Simulation summary

BN, recoiling N atom, hexagonal BN structure, bonded to 3 B, 192-atom cell at 0 K, at r2SCAN+rVV10's lattice, kicked along [0.76 -1 0.24 -0.22], 24° from pointing at a bonded neighbour, on a line that passes 0.6 Å from the B atom 1.3 Å ahead, one trajectory after a recoil of 32.6 eV; r2SCAN molecular dynamics; number of B lattice sites left unoccupied 0.00; number of N lattice sites left unoccupied 1; number of surviving interstitials, off-site atoms and antisites 2; number of same-species replacements 0.00; final displacement of the primary knock-on atom 2.5 angstrom